DFT results

When NbW in P4/nmm is calculated with PET-OMAD-S (machine-learned potential), the atomic volume is 16.6 Å³ per atom.
We ran PET-OMAD-S (machine-learned potential) on Mg$_{2}$RhSi in P6$_{3}$/mmc and found that its atomic volume is 16.4 Å³ per atom.
When PdPtS4 in Fdd2 is calculated with PBEsol, the atomic volume is 17.2 Å³ per atom.
We ran MACE-MPA-0 (machine-learned potential) on CoFeMnNi$_{2}$Pd$_{2}$Pt$_{5}$ in Pm and found that its atomic volume is 14.2 Å³ per atom.